| compound | space group | case | theory | remark | ionisation energy [eV] | lab value |
|---|---|---|---|---|---|---|
| orthorhombic germania(010) surface | Pna2_1 | 10.8 Å film | BEEF-vdW | - | 8.2 | - |
| wolframite-type ferric vanadate(001) surface | - | 9.5 Å film | HSE | not the ground state | 7.8 | - |
| CuAlSeTe | Cc | (010) surface, 16.3 Å film | BLYP | - | 4.8 | - |
| orthorhombic Al5P2Sb3(100) surface | Imm2 | 8.3 Å film | sX-LDA | - | 5.6 | - |
| KIn2ClBr2 | I4/mmm | (110) surface, 6.4 Å film | HSE | - | 5.1 | - |
| fluorite calcium fluoride(311) surface | - | 6.5 Å film | vdW-DF3-opt2 | - | 8.3 | CaF2 (Fm-3m): ionisation energy = 11.96 eV (printed as work function, counted from valence band top) |
| rhombohedral Sc6TeO12(10-11) surface | R-3 | 11.8 Å film | r2SCAN+D3(BJ)-ATM | - | 6.4 | - |
| trigonal HfWSi2C4(11-20) surface | P3m1 | 8.0 Å film | HSE | doubtful: this k-mesh is coarse for a metal | 4.2 | - |
| tetragonal RbAgI2(100) surface | I-4m2 | 9.0 Å film | HSE | - | 6.0 | - |
| orthorhombic BiInS3(001) surface | Pnma | 13.0 Å film | SG4 | - | 5.8 | - |
| PbAt2 | P63mc | sheet, 1 layer | DFT-LDA | - | 6.2 | - |
| monoclinic TiSn4Se10 | C2/m | two-dimensional (2D) nanosheet, 1 layer | HISS | doubtful: this k-mesh is coarse for a metal | 6.6 | - |